When BaAu4In6 (space group P-6m2, hexagonal) is calculated with DFT (r2SCAN), the mean Bader charge (Ba) is 1.32 e, the mean Bader charge (Au) is -1.01 e and the mean Bader charge (In) is 0.45 e. We ran DFT (r2SCAN) on Sc9HfAl2 (space group P4/mmm) and found that its mean Bader charge (Sc) is 0.84 e, its mean Bader charge (Hf) is -2.67 e and its mean Bader charge (Al) is -2.31 e. When LaSc2Ag2Sn2 (space group R-3m, rhombohedral) is calculated with DFT (r2SCAN), the mean Bader charge (La) is 1.37 e, the mean Bader charge (Sc) is 1.38 e, the mean Bader charge (Ag) is -0.90 e and the mean Bader charge (Sn) is -1.17 e. We ran DFT (r2SCAN) on TbPtGe (space group Pnma) and found that its mean Bader charge (Tb) is 1.67 e, its mean Bader charge (Pt) is -1.46 e and its mean Bader charge (Ge) is -0.21 e. We ran r²SCAN+rVV10 on Rb2HfSeS2 (space group Cmcm, orthorhombic) and found that its mean Bader charge (Rb) is 0.82 e, its mean Bader charge (Hf) is 2.12 e, its mean Bader charge (Se) is -1.22 e and its mean Bader charge (S) is -1.27 e. We ran r²SCAN+U+rVV10 on Co2FeCl6 (space group Ibam, orthorhombic) and found that its mean Bader charge (Co) is 1.22 e, its mean Bader charge (Fe) is 1.33 e and its mean Bader charge (Cl) is -0.63 e. We ran DFT (r2SCAN) on La2YCoIn (space group P4/mmm, tetragonal) and found that its mean Bader charge (La) is 0.97 e, its mean Bader charge (Y) is 1.47 e, its mean Bader charge (Co) is -1.52 e and its mean Bader charge (In) is -1.88 e. We ran r²SCAN+rVV10 on MnCr4Te8 (space group R-3m, rhombohedral) and found that its mean Bader charge (Mn) is 0.98 e, its mean Bader charge (Cr) is 0.97 e and its mean Bader charge (Te) is -0.61 e. We ran DFT (r2SCAN) on Sr2Cu2ZnO2S2 (space group I4/mmm, tetragonal) and found that its mean Bader charge (Sr) is 1.54 e, its mean Bader charge (Cu) is 0.42 e, its mean Bader charge (Zn) is 1.22 e, its mean Bader charge (O) is -1.40 e and its mean Bader charge (S) is -1.17 e. When HfAg2Zn9 (space group R-3m, rhombohedral) is calculated with DFT (r2SCAN), the mean Bader charge (Hf) is 1.44 e, the mean Bader charge (Ag) is -0.15 e and the mean Bader charge (Zn) is -0.13 e. We ran r²SCAN+rVV10 on Ta3Te4S2 (space group P3m1) and found that its mean Bader charge (Ta) is 1.46 e, its mean Bader charge (Te) is -0.60 e and its mean Bader charge (S) is -1.00 e. When KZnInCl4 (space group P21/m, monoclinic) is calculated with r²SCAN+rVV10, the mean Bader charge (K) is 0.87 e, the mean Bader charge (Zn) is 1.13 e, the mean Bader charge (In) is 0.83 e and the mean Bader charge (Cl) is -0.71 e. When SrCo3As2 (space group P-1, triclinic) is calculated with DFT (r2SCAN), the mean Bader charge (Sr) is 1.39 e, the mean Bader charge (Co) is 0.15 e and the mean Bader charge (As) is -0.93 e. We ran DFT (r2SCAN) on Cu2MgS2 (space group P-3m1, trigonal) and found that its mean Bader charge (Cu) is 0.47 e, its mean Bader charge (Mg) is 1.71 e and its mean Bader charge (S) is -1.32 e. We ran r²SCAN+U on TlMnCr2O8 (space group C2/m) and found that its mean Bader charge (Tl) is 0.92 e, its mean Bader charge (Mn) is 1.95 e, its mean Bader charge (Cr) is 2.20 e and its mean Bader charge (O) is -0.91 e. When Ir5CuGa6 (space group P2/m, monoclinic) is calculated with DFT (r2SCAN), the mean Bader charge (Ir) is -0.94 e, the mean Bader charge (Cu) is 0.07 e and the mean Bader charge (Ga) is 0.77 e.